| Compound | Space group | Case | Theory | Remark | Result |
|---|---|---|---|---|---|
| RuPdGa₂ | Fm3̄m, cubic | - | r2SCAN meta-GGA | - | cell length a 6.055 angstrom; density 10.38 g/cm3; ⟨dNN⟩ 2.622 angstrom; shortest interatomic contact 2.622 angstrom |
| TiAl₂(010) surface | Pmmn, orthorhombic | 9.4 Å film | r2SCAN+rVV10 | - | near-Fermi-level density of states (DOS, window half-width ≈ 0.2 eV) 0.753 states/eV per atom |
| RhPt₅In₂ | Pbam, orthorhombic | neutral missing Pt atom (site 3 of 3), 32-atom cell | HISS | - | near-Fermi-level density of states (DOS, window half-width ≈ 0.4 eV) 0.524 states/eV per atom |
| SrLaNi10 | Pmmm | Co substituting for Ni (site 3 of 5), 1 in 20 | r2SCAN meta-GGA | doubtful: the cell isn't fully relaxed | near-Fermi-level density of states (DOS, window half-width ≈ 0.4 eV) 0.915 states/eV per atom; spin polarization near the Fermi level -61.34 %; total spin moment per cell 9.877 Bohr magnetons; maximum spin magnetic moment on a single atom 1.952 Bohr magnetons |